First-principles data

With r2SCAN with spin–orbit coupling, we obtain for Cu2Cr3TiSe8 [R-3m] a Cr orbital moment for magnetization along the c axis of -0.001 Bohr magnetons and a mL(Cr) with spins along the a direction of -0.004 Bohr magnetons.

With DFT-r2SCAN, we obtain for Cu7Ag [Cmmm] an imaginary permittivity ε″ at 633 nm of 7.8.

Calculations on Ba at the K position (Ba_{K}) in Rb2K2OI2 [I4/mmm] (in the growth limit that most favours this defect) with r2SCAN+rVV10 with HSE06 band edges (remark: further charges may be stable) yield a formation energy with the Fermi level at midgap of 0.37 eV.

With DFT-r2SCAN, we obtain for SrAu2Ga2Sn [P-3m1] an electric field gradient (EFG) Vzz at gold nuclei of 15.1 ×10²¹ V/m² and an Au-site field-gradient asymmetry parameter of 0.00.

Calculations on Cmcm NiB(010) on Fm-3m PbSe(100) with r2SCAN+rVV10 with HSE06 band edges (remark: this method failed a lab check: a barrier's change between two metals on one substrate) yield an n-type Schottky barrier of -0.10 eV.

Calculations on BaAuGe [P-6m2] with DFT-r2SCAN yield an electric field gradient (EFG) Vzz at gold nuclei of 29.7 ×10²¹ V/m² and an Au-site field-gradient asymmetry parameter of 0.00.

Calculations on amorphous Ge28Te66Se6 with r2SCAN with HSE06's shift (remark: a learned potential made the glass; this method failed a lab check: Tauc gap, between like materials) yield a calculated optical gap E_opt from Tauc extrapolation of 0.616 eV.

With DFT-r2SCAN, we obtain for the 197Au Mössbauer spectrum of Ba7Ag4Au [Cm] a Mössbauer quadrupole splitting of gold of -0.58 mm/s, an electric field gradient (EFG) Vzz at gold nuclei of -5.17 ×10²¹ V/m² and an Au-site field-gradient asymmetry parameter of 0.59.